Calculated properties

r²SCAN run on Pd6Ag5Bi (Cmmm) finished: average net Bader charge per Pd atom = -0.18 e, average net Bader charge per Ag atom = 0.09 e, average net Bader charge per Bi atom = 0.63 e
r²SCAN run on TiO2-II (Pbcn) finished: average net Bader charge per Ti atom = 2.37 e, average net Bader charge per O atom = -1.18 e
r²SCAN run on NaBeGaCl4 (P21/m) finished: average net Bader charge per Na atom = 0.90 e, average net Bader charge per Be atom = 1.72 e, average net Bader charge per Ga atom = 0.79 e, average net Bader charge per Cl atom = -0.85 e
r2SCAN+rVV10 run on RbBePaSe4 (P21/m) finished: average net Bader charge per Rb atom = 0.83 e, average net Bader charge per Be atom = 1.62 e, average net Bader charge per Pa atom = 2.18 e, average net Bader charge per Se atom = -1.16 e
r²SCAN run on Rh5Cu2GaB2 (P4/mbm) finished: average net Bader charge per Rh atom = -0.31 e, average net Bader charge per Cu atom = 0.37 e, average net Bader charge per Ga atom = 0.53 e, average net Bader charge per B atom = 0.15 e
r2SCAN+U run on MgIn6WO12 (P-1) finished: average net Bader charge per Mg atom = 1.75 e, average net Bader charge per In atom = 1.95 e, average net Bader charge per W atom = 2.50 e, average net Bader charge per O atom = -1.33 e
r²SCAN run on CuSc2InS4 (Cmcm) finished: average net Bader charge per Cu atom = 0.48 e, average net Bader charge per Sc atom = 1.86 e, average net Bader charge per In atom = 0.75 e, average net Bader charge per S atom = -1.24 e
r2SCAN+rVV10 run on Sr4GaSb4 (P42/nmc) finished: average net Bader charge per Sr atom = 1.41 e, average net Bader charge per Ga atom = 0.07 e, average net Bader charge per Sb atom = -1.43 e
r²SCAN run on Zr5MnSb3 (P-62m) finished: average net Bader charge per Zr atom = 1.08 e, average net Bader charge per Mn atom = -0.76 e, average net Bader charge per Sb atom = -1.54 e
r²SCAN run on Sr2LaTa3O11 (Immm) finished: average net Bader charge per Sr atom = 1.67 e, average net Bader charge per La atom = 2.20 e, average net Bader charge per Ta atom = 3.01 e, average net Bader charge per O atom = -1.32 e
r2SCAN+rVV10 run on C12H20AuN3Se (P-1) finished: average net Bader charge per N atom = -1.30 e, average net Bader charge per H atom = 0.04 e, average net Bader charge per Au atom = 0.09 e, average net Bader charge per C atom = 0.25 e, average net Bader charge per Se atom = 0.11 e
r²SCAN run on K2Zn3(SeO3)4 (C2/c) finished: average net Bader charge per K atom = 0.89 e, average net Bader charge per Zn atom = 1.37 e, average net Bader charge per Se atom = 2.04 e, average net Bader charge per O atom = -1.17 e
r²SCAN run on Mg2Ni3Al (P63/mmc) finished: average net Bader charge per Mg atom = 1.57 e, average net Bader charge per Ni atom = -1.52 e, average net Bader charge per Al atom = 1.40 e
r²SCAN run on V2WRu (Fm-3m) finished: average net Bader charge per V atom = 0.96 e, average net Bader charge per W atom = -0.63 e, average net Bader charge per Ru atom = -1.28 e
r²SCAN run on SrPt2Si2 (P4/nmm) finished: average net Bader charge per Sr atom = 1.40 e, average net Bader charge per Pt atom = -1.48 e, average net Bader charge per Si atom = 0.78 e
r2SCAN+rVV10 run on FrRb2I3 (P-3m1) finished: average net Bader charge per Fr atom = 0.81 e, average net Bader charge per Rb atom = 0.83 e, average net Bader charge per I atom = -0.82 e
r2SCAN+rVV10 run on Sr5BiP2 (I4/mcm) finished: average net Bader charge per Sr atom = 1.31 e, average net Bader charge per Bi atom = -2.08 e, average net Bader charge per P atom = -2.05 e
r²SCAN run on Eu2Mo3O12 (C2/c) finished: average net Bader charge per Eu atom = 2.23 e, average net Bader charge per Mo atom = 2.77 e, average net Bader charge per O atom = -1.06 e
r²SCAN run on Mn5Ru (Cmmm) finished: average net Bader charge per Mn atom = 0.23 e, average net Bader charge per Ru atom = -1.13 e
r²SCAN run on Ag8GaAl4 (Amm2) finished: average net Bader charge per Ag atom = -0.48 e, average net Bader charge per Ga atom = -0.03 e, average net Bader charge per Al atom = 0.96 e
r²SCAN run on NiIr2Pt (Pmm2) finished: average net Bader charge per Ni atom = 0.35 e, average net Bader charge per Ir atom = -0.03 e, average net Bader charge per Pt atom = -0.29 e
r²SCAN run on MnSc2Se4 (Fd-3m) finished: average net Bader charge per Mn atom = 1.18 e, average net Bader charge per Sc atom = 1.82 e, average net Bader charge per Se atom = -1.21 e
r²SCAN run on WFe2Ni9 (P4/mmm) finished: average net Bader charge per W atom = 0.84 e, average net Bader charge per Fe atom = 0.53 e, average net Bader charge per Ni atom = -0.21 e
r2SCAN+rVV10 run on RbKNaAs (P-3m1) finished: average net Bader charge per Rb atom = 0.67 e, average net Bader charge per K atom = 0.70 e, average net Bader charge per Na atom = 0.75 e, average net Bader charge per As atom = -2.11 e